DFT results

## Li2PtO2 in Immm
B3PW91 results
computed Eg^dir: 4.077 eV

## Rb2YScSe4 in P2/m, -1.2% strain applied along the [001] axis
GGA-PBEsol results
computed Eg^dir: 1.497 eV